When Cu2AuZn (P4/nmm) is calculated with r²SCAN, the density is 11.88 g/cc, the energy relative to the most stable decomposition products is 41 meV/atom, the crystal binding energy relative to isolated atoms is 3.24 eV per atom and the total density of states (TDOS) at E_F is 0.31 per eV per atom.

When monoclinic CsInSb₂ (#12) is calculated with r2SCAN+rVV10, the density is 5.28 g/cc, the energy relative to the most stable decomposition products is 16 meV/atom and the crystal binding energy relative to isolated atoms is 2.70 eV per atom.

We ran r2SCAN+rVV10 on tetragonal potassium selenide (#136) and found that its density is 1.95 g/cc, its energy relative to the most stable decomposition products is 128 meV/atom and its crystal binding energy relative to isolated atoms is 2.68 eV per atom. Measurements on K2Se (Fm-3m) find a cohesive energy of 2.7 eV per atom (heats of formation). Measurements on K2Se (cubic, Fm-3m) find a density of 2.29 g/cm³ (298 K).

We ran r²SCAN on gamma′-TiNi₃ (no spin) and found that its density is 8.16 g/cc, its crystal binding energy relative to isolated atoms is 5.11 eV per atom and its total density of states (TDOS) at E_F is 0.185 per eV per atom.

When hexagonal molybdenum mononitride (#194) (no spin) is calculated with r²SCAN, the density is 9.14 g/cc, the crystal binding energy relative to isolated atoms is 5.71 eV per atom and the total density of states (TDOS) at E_F is 0.347 per eV per atom. As measured, MoN (hexagonal) has a density of 9.18 g/cm³ (theoretical density).

We ran GGA-PBE on monoclinic Ba₅I₈Cl₂ (#12) and found that its density is 4.00 g/cc and its crystal binding energy relative to isolated atoms is 3.49 eV per atom.

When Fe3Cr2O7F7 (P-1) is calculated with GGA-PBE, the density is 3.02 g/cc, the energy relative to the most stable decomposition products is 23 meV/atom and the crystal binding energy relative to isolated atoms is 4.65 eV per atom.

When MgCoNi (Cmcm) is calculated with r²SCAN, the density is 5.99 g/cc, the energy relative to the most stable decomposition products is 34 meV/atom, the crystal binding energy relative to isolated atoms is 3.76 eV per atom and the total density of states (TDOS) at E_F is 0.55 per eV per atom.